{"formula": "w-AlN", "case": "aluminum-site cobalt (Co_Al), in its lowest form at each charge", "xc": "DFT-HSE06", "remark": "not checked against measurements", "lowest eigenvalue of the elastic dipole tensor in charge state 0 (positive for lattice expansion) [eV]": 2.0, "median of the three elastic dipole tensor eigenvalues for the defect with charge 0 (positive when the crystal tends to expand) [eV]": 2.1, "largest principal value of the elastic dipole tensor in charge state 0 (positive for lattice expansion) [eV]": 3.3}
{"formula": "a-InGaZnO4 obtained at a quenching rate of 270 K ps⁻¹", "case": "O atom (bonded to 2 In and 2 Ga; 3.30 Å from the defect) at an O vacancy holding two H (charge +2; as one H on metal and a hydroxyl; the missing O was bonded to 1 In, 1 Ga and 2 Zn; nearest metals Ga at 1.8 Å, Zn at 2.1 Å, In at 2.3 Å, Zn at 2.5 Å and Zn at 3.3 Å)", "xc": "DFT-r2SCAN", "remark": "such values missed their lab check; a learned potential made the glass", "NQCC C_Q for ¹⁷O [MHz]": 2.59, "quadrupolar asymmetry parameter η_Q": 0.70}
{"formula": "hydroxylated ZrO2(-111) in the monoclinic phase, with 4.5 bridging OH/nm²", "case": "reaction O-H* + MoCl5 → O-MoCl4* + HCl at a full inhibitor layer of acetylacetone (enol) (bound by Hacac + OH* → C5H7O2* + H2O; 3.0 per nm²), 1.33 nm² cell", "xc": "rev-vdW-DF2//r2SCAN+rVV10", "remark": "not checked against measurements; an unconfirmed saddle; the adsorbed precursor is ionized, so this holds only at about one per cell", "ΔE‡ (from the adsorbed state) [eV]": 2.00}
{"formula": "cubic Laves phase HfW2", "case": "r2SCAN structure", "xc": "DFT-PBEsol", "specific Sharvin conductance, (001) plane [×10¹⁵ S/m²]": 0.491, "specific Sharvin conductance, (110) plane [×10¹⁵ S/m²]": 0.501, "specific Sharvin conductance, (111) plane [×10¹⁵ S/m²]": 0.496}
{"formula": "amorphous Al2O3 with 7.2 OH per nm²", "case": "reaction O-H* + Mo(PhEt)2 → O-Mo(PhEt)(PhEt·H)* (Mo(PhEt)2 = bis(ethylbenzene)molybdenum) at a full inhibitor layer of butylphosphonic acid (bound by BuPO3H2 + OH* → PC4H10O3* + H2O; 5.4 per nm²), 1.11 nm² cell", "xc": "HSE06-D3(BJ)//r2SCAN+rVV10", "remark": "not checked against measurements; a surface atom is drawn up, over an unknown barrier; from a constrained structure, not a true saddle; one patch of a glass that a learned potential made; the reference layer relaxed to a lower form; the slab has a lower form", "saddle-point energy relative to the isolated reactants [eV]": 15.50, "shift of the transition-state energy by the inhibitor, inhibited less uninhibited surface, each at its best site [eV]": 15.14}
{"formula": "GeO2 in the anatase structure", "case": "stress-free, space group I41/amd, the ideal anatase cell's axes a ≤ b, single domain at 0 K and fixed strain", "xc": "r2SCAN+rVV10 with PBEsol's Born charges and ε∞", "remark": "this method missed its lab check", "b-axis relative permittivity between −1 and +1 MV/cm": 12.2, "induced dielectric polarization P_ind (E ∥ b, 1 MV/cm) [μC/cm²]": 0.99, "stored energy density ∫E dP from 0 to 1 MV/cm along b [J/cm³]": 0.49}
{"formula": "α-cristobalite SiO2(101) with 4.9 Q³ silanols/nm²", "case": "Br atom (bonded to B; accepting an H bond from O; one of 3 alike) of intact adsorbed BBr3, coverage 0.61 per nm²", "xc": "PBEsol ΔSCF on r2SCAN+rVV10 geometries", "remark": "not checked against measurements", "Br 3d5/2 core-level shift (CLS) from the line of Br bound to B in gas-phase BBr3 [eV]": -1.65}
{"formula": "4H-SiC", "sg": "P63mc", "case": "P on Si's site next to a vacancy of Si, 4H polytype, charge 0, spin 3/2, on the hexagonal site of Si and the quasi-cubic site of Si, about Cs symmetry, nucleus: Si with 4 C at 1.83 to 1.92 Å, 4.92 Å from the atom with the most spin, mean of 2 alike", "xc": "DD-PBE0 on HSE06 geometries", "spin density integrated over the atom's Voronoi cell [electrons]": 0.009}
{"formula": "Σ5 (001) twist grain boundary in diamond-cubic Si", "xc": "DFT-r2SCAN", "remark": "not checked against measurements", "GBE (grain boundary energy) [J m⁻²]": 0.833, "interfacial excess volume per unit area [Å]": -0.20}
{"formula": "the asymmetric 45° grain boundary (11 -2 -9 -8)/(-3 10 -7 -12) in hcp Ru", "xc": "PBEsol + Landauer transport", "remark": "the same calculation in r2SCAN missed its lab check", "resistance-area product [fΩ m²]": 0.734, "mean electron reflectivity seen from the (11 -2 -9 -8) grain [%]": 53.0, "mean electron reflection probability, (-3 10 -7 -12)-grain side [%]": 56.1, "G/A (Landauer) [×10¹⁵ S/m²]": 0.7432}
{"formula": "monoclinic HfO2, space group P21/c, doped with magnesium (3.12% of cation sites) and containing 1.56% compensating oxygen vacancies", "case": "stress-free, one quasi-random Hf31MgO63 cell", "xc": "DFT-r2SCAN", "remark": "not checked against measurements", "shortest pseudocubic lattice parameter [Å]": 5.118, "b_pc (a_pc ≤ b_pc ≤ c_pc) [Å]": 5.173, "pseudocubic long-axis length [Å]": 5.292}
{"formula": "β-Si3N4(0001) with 6.0 NH2 and 6.0 NH per nm²", "case": "band of the umbrella of CH3 bonded to N (6 modes per cell) at the reacting site after the step N-H* + Hf(NMe2)4 → N-Hf(NMe2)3* + HNMe2, 1.5 nm² cell", "xc": "DFT-PBEsol", "remark": "not checked against measurements; the product may have lower forms; rough, from few k-points", "IR intensity per cell summed over both in-plane directions [km/mol]": 4.9}
{"formula": "formation of SiHF2SiCl3 from SiHCl3 and SiF2 via gas-phase insertion", "xc": "ωB97X-D3(BJ)", "Si···H separation in the product after cleavage of this bond [Å]": 3.23, "Si–H Mayer bond order in the product (broken bond)": 0.00, "Si-Si distance (new bond in the product) [Å]": 2.32, "Si-Si Mayer bond order (new bond in the product)": 0.89, "r_Si–H (new bond, product geometry) [Å]": 1.48, "Mayer's bond order for the new silicon-hydrogen bond in the reaction product": 0.94}
{"formula": "clean (110) facet of Mo", "case": "reaction Mo(NtBu)2(NMe2)2 → Mo(NtBu)(NMe2)2* + NtBu* (Mo(NtBu)2(NMe2)2 = bis(tert-butylimido)bis(dimethylamido)molybdenum) at a full inhibitor layer of bis(dimethylamino)dimethylsilane (bound by SiMe2(NMe2)2 → SiC6H17N2* + ½ H2; 2.0 per nm²), less one molecule per cell,, 1.54 nm² cell, gas at 10 Pa", "xc": "transition-state theory on rev-vdW-DF2//r2SCAN+rVV10", "remark": "not checked against measurements; an unconfirmed saddle; the inhibitors move aside, over an unknown barrier; with estimated vibrations", "Arrhenius activation energy for reaction from the adsorbed state (250 °C) [eV]": 0.23, "log10 of the rate constant from the adsorbed state in s⁻¹ at 250 °C": 10.9, "log10 of the backward rate constant (s⁻¹) at 250 °C": 6.7, "log10(forward TOF / s⁻¹) at 250 °C, without the back reaction": 3.1}
{"formula": "H2S on TiN(111) capped by 1 ML O in the N lattice sites of the next layer", "case": "coverage 1.08 per nm², intact", "xc": "rev-vdW-DF2", "remark": "not checked against measurements; an idealized termination", "E_ads (negative for stable adsorption) [eV]": -0.16}
{"formula": "wurtzite GaN", "case": "gallium-site rhenium (Re_Ga), net spin 0 μB at charge +4 and 1 μB at charge +3", "xc": "DD-r2SCAN", "remark": "an unsure charge correction; such values missed their lab check", "full width at half maximum of the emission band at 0 K for electron capture at charge +4 [eV]": 0.45}
{"formula": "cubic MgO", "sg": "No. 225", "case": "Mg vacancy, charge -2", "xc": "DFT-HSE06", "remark": "a lower structure may have been missed; this charge state may not be the stable one", "radial distance r from the vacancy site to each of the 6 nearest O atoms [Å]": 2.23}
{"formula": "Ir", "sg": "Fm-3m", "case": "under a constant hydrostatic tension of 2 GPa, in tension along [100], other stresses relaxed, stress and strain counted from the hydrostatic state", "xc": "DFT-r2SCAN", "remark": "not checked against measurements; in r2SCAN an instability sets in before the peak", "ideal tensile strength (first maximum of the true stress) [GPa]": 50.1, "ε_eng at peak tensile stress [%]": 22.5}
{"formula": "monoclinic P21/c phase of ZrO2 with 3.12% of the O atoms removed for charge compensation and 6.25% of the cations replaced by Sr, layer by layer, in adjacent cation planes normal to the b axis of the ferroelectric phase", "case": "stress-free, Zr30Sr2O62 cell", "xc": "DFT-r2SCAN", "remark": "not checked against measurements", "shortest pseudocubic lattice parameter [Å]": 5.161, "b_pc (a_pc ≤ b_pc ≤ c_pc) [Å]": 5.256, "pseudocubic long-axis length [Å]": 5.345}
{"formula": "the aqueous conversion of [Ge(C2H5O2)(OH)3] (tetrahedral, singlet, ligand bound by 1 alcohol O, protonated at alcohol O) to [Ge(C2H4O2)(OH)2] (tetrahedral, singlet, ligand bound by 2 alcohol O)", "case": "balanced by liquid water; ligand, in any protonation state: ethylene glycol", "xc": "ωB97M-V/SMD//B3LYP-D4 with no outer waters", "remark": "not checked against measurements", "standard Gibbs energy change at 25 °C [kJ mol⁻¹]": 8.8}
{"formula": "the aqueous cleavage of the B-O bond of B(OH)2-OSi(OH)3 (a cluster model of borosilicate glass) by water (helped by H2PO4⁻)", "case": "3 further explicit waters, etchant at 1 mol/L, associative path", "xc": "PBE0-D3(BJ)/SMD//B3LYP-D4", "remark": "this method missed its lab check", "reactant-complex free energy at 25 °C, referenced to the free reactants [kJ mol⁻¹]": -0.5, "ΔG of TS1 for B-O bond formation at 25 °C with respect to the separate reactants [kJ mol⁻¹]": 21.7, "ΔG(INT1, adduct) at 25 °C relative to separated reactants [kJ mol⁻¹]": 8.8, "relative free energy of the second transition structure (H transfer) at 25 °C, with the sum of the isolated reactants set to zero [kJ mol⁻¹]": 7.6, "free energy of intermediate 2 (an adduct) with respect to the isolated reactants at 25 °C [kJ mol⁻¹]": 8.0, "ΔG(TS3, B–O cleavage + H transfer) vs. separated reactants at 25 °C [kJ mol⁻¹]": 23.6}
{"formula": "5-layer stack of GaSe in AbbA BccB CaaC AbbA BccB stacking", "case": "sites lettered from the bottom, anions in capitals", "xc": "r2SCAN+rVV10", "remark": "not checked against measurements", "E_VBM − E_vac (top-side vacuum, k at 0.04 of Γ→K) [eV]": -5.469, "contribution of layer 1 from the bottom to the valence band maximum [%]": 7, "contribution of layer 2 from the bottom to the valence band maximum [%]": 22, "contribution of layer 3 from the bottom to the valence band maximum [%]": 33, "contribution of layer 4 from the bottom to the valence band maximum [%]": 27, "contribution of layer 5 from the bottom to the valence band maximum [%]": 10}
{"formula": "O-deficient site (V_O) with 2 H added, close to the a-Al2O3/a-InGaZnO4 interface", "case": "0.4 Å into the amorphous Al2O3 from interface 2", "xc": "HISS", "remark": "one site in one model; includes a wider rearrangement of the stack; an unsure charge correction; a lower structure may be missing; the passivant doesn't stay bonded at the defect; not checked against measurements", "reaction energy of passivation with H2 as the atomic reservoir, E_F at midgap of amorphous InGaZnO4 (negative if exothermic) [eV]": -3.84}
{"formula": "gas-phase reaction IrCp(CO)2 → IrCp(CO) + CO", "xc": "CCSD(T)//PBE0-D3(BJ)", "remark": "not checked against measurements; a ground state's spin is unsure", "enthalpy of bond dissociation at 298 K [kJ mol⁻¹]": 283.9}